| Compound | Case | Theory | Remark | Result |
|---|---|---|---|---|
| RuF* → Ru* + F* on O-precovered Ru(0001) (11.8 O/nm²) | 1.02 nm² of surface per periodic cell | harmonic transition-state theory on RPBE//rev-vdW-DF2 | - | log10 k_f(200 °C) in s⁻¹ -1.5; log10 k_f(300 °C) in s⁻¹ 1.0; log10 k_f(400 °C) in s⁻¹ 2.8 |
| H-elimination step cyclo[CH(CH2CH3)CH2CH2CH2CH2]* → cyclo[C(CH2CH3)CH2CH2CH2CH2]* + H* on a CoAl(110) slab with Al/Co termination | - | harmonic transition-state theory on r²SCAN+rVV10//rev-vdW-DF2 | the same calculation in rev-vdW-DF2 missed its lab check on barriers; the slab's lower magnetic state isn't used | log10 k_f(200 °C) in s⁻¹ 3.7; log10 k_f(300 °C) in s⁻¹ 5.2; log10 k_f(400 °C) in s⁻¹ 6.3; common logarithm of the rate constant of the back reaction in s⁻¹ per site, at 300 °C and unit coverages 7.2; log10 of the reactive sticking coefficient at 300 °C -4.5 |
| elementary step CH2CNCH* + O* → CHCNCH* + OH* on Ir(111) | - | harmonic transition-state theory on RPBE//rev-vdW-DF2 | - | 200 °C forward rate constant per site at unit coverages, log10(k/s⁻¹) 1.7; 300 °C forward rate constant per site at unit coverages, log10(k/s⁻¹) 3.7; 400 °C forward rate constant per site at unit coverages, log10(k/s⁻¹) 5.1; common logarithm of the rate constant of the back reaction in s⁻¹ per site, at 300 °C and unit coverages 3.8 |
| dissociation of adsorbed NH2NH into adsorbed NHNH and H on F-precovered Rh(111) (11.9 F atoms per nm²) | 1.01 nm² of surface per periodic cell | harmonic transition-state theory on r²SCAN+rVV10//rev-vdW-DF2 | the same calculation in rev-vdW-DF2 missed its lab check on clean surfaces' barriers; the barrier may be too high, as the path starts above the reactants' lowest state; the slab's lower magnetic state isn't used | log10 k_f(200 °C) in s⁻¹ -14.8; log10 k_f(300 °C) in s⁻¹ -9.9; log10 k_f(400 °C) in s⁻¹ -6.4; common logarithm of the rate constant of the back reaction in s⁻¹ per site, at 300 °C and unit coverages -0.1 |
| elementary step (CH3)3CNH2* + O* → (CH3)3CNH* + OH* on Mo(110) | - | harmonic transition-state theory on rev-vdW-DF2 | this method missed its lab check on barriers; a lower minimum lies just before the saddle | 200 °C forward rate constant per site at unit coverages, log10(k/s⁻¹) 3.8; 300 °C forward rate constant per site at unit coverages, log10(k/s⁻¹) 5.3; 400 °C forward rate constant per site at unit coverages, log10(k/s⁻¹) 6.4 |
| CH3CHC(a) → CH2CHC(a) + H(a) on the Al-terminated (001) face of θ-CuAl2 | - | harmonic transition-state theory on rev-vdW-DF2 | this method missed its lab check on barriers | log10 k_f(200 °C) in s⁻¹ 3.4; log10 k_f(300 °C) in s⁻¹ 5.0; log10 k_f(400 °C) in s⁻¹ 6.2; common logarithm of the rate constant of the back reaction in s⁻¹ per site, at 300 °C and unit coverages 6.1 |
| reaction HCl* + O* → OH* + Cl* on Si-terminated C49-TiSi2(021) (axes a < c < b) | - | harmonic transition-state theory on RPBE//rev-vdW-DF2 | - | 200 °C forward rate constant per site at unit coverages, log10(k/s⁻¹) 11.1; 300 °C forward rate constant per site at unit coverages, log10(k/s⁻¹) 11.2; 400 °C forward rate constant per site at unit coverages, log10(k/s⁻¹) 11.2; common logarithm of the rate constant of the back reaction in s⁻¹ per site, at 300 °C and unit coverages 4.3 |
| SiHCl2(ads) → SiCl2(ads) + H(ads) on Si-terminated Mo3Si(110) | - | harmonic transition-state theory on r²SCAN+rVV10//rev-vdW-DF2 | the same calculation in rev-vdW-DF2 missed its lab check on barriers | log10 k_f(200 °C) in s⁻¹ 9.6; log10 k_f(300 °C) in s⁻¹ 10.2; log10 k_f(400 °C) in s⁻¹ 10.7; common logarithm of the rate constant of the back reaction in s⁻¹ per site, at 300 °C and unit coverages 11.8 |